We ran r2SCAN+D3 on amorphous Ge$_{33.5}$Se$_{66.5}$ (remark: a learned potential made the glass) and found that its formation energy is -0.174 eV atom⁻¹.
We ran r2SCAN on amorphous La$_{0.51}$Si$_{0.49}$O$_x$N$_y$ (N/(N+O) = 0.33) (remark: a learned potential made the glass) and found that its formation energy is -2.685 eV atom⁻¹.
We ran r2SCAN+D3 on amorphous As$_7$Ge$_{33}$Se$_{60}$ (remark: a learned potential made the glass) and found that its formation energy is -0.162 eV atom⁻¹.
When amorphous Si$_{0.78}$Y$_{0.22}$O$_x$N$_y$ (N/(N+O) = 0.32) is calculated with r2SCAN (remark: a learned potential made the glass), the formation energy is -2.427 eV atom⁻¹.
When amorphous Si69Ta18Sc13 oxynitride with 9% N is calculated with r2SCAN (remark: a learned potential made the glass), the formation energy is -2.791 eV atom⁻¹.
When amorphous Si$_{0.68}$Al$_{0.25}$Y$_{0.07}$O$_{1.84}$ is calculated with r2SCAN (remark: a learned potential made the glass), the formation energy is -3.006 eV atom⁻¹.
When amorphous Si$_{0.47}$Al$_{0.28}$Y$_{0.25}$O$_{1.735}$ is calculated with r2SCAN (remark: a learned potential made the glass), the formation energy is -3.197 eV atom⁻¹.
We ran r2SCAN+D3 on amorphous Ge$_{27}$Si$_{13}$Te$_{60}$ (remark: a learned potential made the glass) and found that its formation energy is 0.0410 eV atom⁻¹.